Calculated properties

Task: estimate the r²SCAN result for InSb$_{3}$P$_{6}$O$_{24}$ [Pc, no. 7].
Answer: volume per atom 12.7 A^3/atom

Task: estimate the r²SCAN result for LaTa2O6 [C2/m].
Answer: EFG V$_{zz}$ (La) 24.3 ×10²¹ V/m², quadrupole asymmetry parameter for lanthanum 0.09, La quadrupolar coupling magnitude 121 MHz, highest zero-field quadrupole resonance frequency of the La nuclei 26.0 MHz, EFG V$_{zz}$ (Ta) -15.5 ×10²¹ V/m² and quadrupole asymmetry parameter for tantalum 0.66